First-principles data

rhombohedral Nb2V3Fe (space group R-3m), Zn substitutional on Fe (Zn(Fe)), 1/4 substitution | r2SCAN | lattice constant a 5.001 Å | lattice constant c 12.16 Å | mean distance from the doped site to its 6 nearest neighbours 2.567 Å | change in volume per atom 1.057 %
orthorhombic HfNb3C4 (space group Cmmm) | r2SCAN | lattice constant a 6.395 Å | lattice constant b 9.033 Å | lattice constant c 3.191 Å
hexagonal InGaO3 (space group P63/mmc), As substituting for O (4-fold site), 1 in 18 | r2SCAN | lattice constant a 3.349 Å | lattice constant c 12.56 Å | mean distance from the doped site to its 4 nearest neighbours 2.471 Å | change in volume per atom 6.076 %
cubic TiIr7 (space group Fm-3m) | r2SCAN | lattice constant a 7.694 Å
tetragonal Au2AgAlTe4 (space group I-42m) | r2SCAN | lattice constant a 6.225 Å | lattice constant c 12.52 Å
Ca2Nb2O7 (space group Fd-3m), Rh substituting for Nb, 1 in 8 | r2SCAN | lattice constant a 10.40 Å | mean distance from the doped site to its 6 nearest neighbours 1.952 Å | change in volume per atom -0.932 %
chalcopyrite MgSiP2, Be substitutional on Mg (BeMg), 1/10 substitution | r2SCAN | lattice constant a 5.638 Å | lattice constant c 10.30 Å | mean distance from the doped site to its 4 nearest neighbours 2.288 Å | change in volume per atom -1.943 %
Li2LaAlO4 (space group I-42m), Mg substituting for Li, 1 in 8 | r2SCAN | lattice constant a 5.270 Å | lattice constant c 6.574 Å | mean distance from the doped site to its 4 nearest neighbours 1.978 Å | change in volume per atom 1.573 %
monoclinic Ga7PAs2Sb4 (space group Cm), S substitutional on As (SAs) (site 2 of 2), 1/6 substitution | r2SCAN | lattice constant a 7.261 Å | lattice constant b 4.202 Å | lattice constant c 23.92 Å | mean distance from the doped site to its 4 nearest neighbours 2.541 Å | change in volume per atom 0.352 %
orthorhombic La3Pd2Ge2 (space group Immm) | r2SCAN | lattice constant a 4.316 Å | lattice constant b 4.490 Å | lattice constant c 18.42 Å | density 7.208 g/cm³ | mean distance to the nearest neighbour 2.807 Å | mean distance from Pd to its 5 nearest neighbours 2.745 Å
HfGe2 (space group C2/c), Si substituting for Ge (8-fold site), 1 in 20 | r2SCAN | lattice constant a 3.778 Å | lattice constant b 15.04 Å | lattice constant c 3.740 Å | mean distance from the doped site to its 8 nearest neighbours 2.730 Å | change in volume per atom -0.451 %
modified-fluorite RuO2, C substitutional on O (CO), 1/16 substitution | r2SCAN | lattice constant a 4.850 Å | mean distance from the doped site to its 3 nearest neighbours 1.942 Å | change in volume per atom 0.740 %
Fe7Ni (space group R-3m) | PBEsol | lattice constant a 3.961 Å | lattice constant c 19.42 Å
tetragonal In2CrO6 (space group I-42m) | r2SCAN | lattice constant a 3.949 Å | lattice constant c 14.24 Å | density 5.649 g/cm³ | mean distance to the nearest neighbour 1.891 Å | mean distance from In to its 6 nearest neighbours 2.190 Å
triclinic AgZn3GaS5 (space group P1) | r2SCAN | lattice constant a 6.339 Å | lattice constant b 6.667 Å | lattice constant c 10.19 Å
tetragonal ordered CaZn2In1.5Ga0.5 (space group P-4m2) | r2SCAN | lattice constant a 4.236 Å | lattice constant c 11.99 Å